HISS predicts that In5P2As2Sb (space group R3m) has a calculated E$_g$ of 0.31 eV.
HSE06 predicts that Sn$_3$S$_2$Te$_4$ (space group P3m1) has a calculated E$_g$ of 0.00 eV.
HSE06 gives BP (space group R-3m) a calculated E$_g$ of 1.50 eV. When BP (adamantine, F-43m) is measured, the band gap is 2.0 eV (300 K).
HSE06+D3(BJ) gives ZrNb$_3$S$_8$ (space group P-3m1) a calculated E$_g$ of 0.00 eV.